With r²SCAN, we obtain for Al on Si's site next to interstitial O in diamond cubic Si in Fd-3m (charge +1, C2v symmetry) an O-Al bond distance at the defect in the 64-site cell with one k-point of 1.792 Å and a total spin magnetic moment of 0 μB.
With r2SCAN+rVV10, we obtain for a surface O atom (bonded to Al, and to Si of the adsorbate; 1.0 Å above the adsorbate-free surface's top heavy atom) beside reacted SiHCl3 (split into Cl2HSi (on Al and O) and Cl (on Al)) on pristine α-Al2O3(0001) (coverage 0.73 per nm²) (remark: other products may be lower) a d_O-Al of 1.84 Å and a d(O–Si_ads) of 1.58 Å.
Calculations on an O atom (bonded to Al and 2 Ru of the surface) of reacted RuO4 (split into O2Ru (on Al and Ru) and 2 × O (on Al and Ru)) on bare (110) face of RuAl (coverage 1.00 per nm²) with r2SCAN+rVV10 (remark: other products may be lower) yield a length of the O-Al bond to the substrate of 1.78 Å, a shortest O–Ru bond length to the surface of 2.00 Å, a d_max(O–Ru) to the surface of 2.02 Å and a height along the surface normal, measured from the adsorbate-free slab's topmost heavy atom of 1.1 Å.